DFT results

transition-state theory on rev-vdW-DF2//r²SCAN+rVV10 (no better than guessing on published processes) gives the initial uptake of MoO2Cl2 after the inhibitor butylphosphonic acid (100 Pa; a full layer wherever it stays) on bare Mo(110) versus amorphous TiO2 with 4.1 OH per nm² (precursor at 10 Pa) (remark: this method missed its lab check on sticking probabilities; first steps on ideal surfaces, not a film's selectivity; one patch of a glass that a learned potential made; this approach missed its lab check on selectivity) a log10 of the uptake rate ratio of Mo(110) to TiO2 at 250 °C of -23.2.